First-principles data

Na(100) (Im$\bar{3}$m)/GeTe(100) (Fm$\bar{3}$m) stack by r²SCAN+rVV10 -> shortest film–substrate distance 3.09 Å, dipole potential step across the interface -1.29 eV
Rh$_2$P(110) (Fm$\bar{3}$m)/Rb$_3$AuO(110) (Pm$\bar{3}$m) stack by r²SCAN+rVV10 -> shortest film–substrate distance 3.47 Å, dipole potential step across the interface 3.31 eV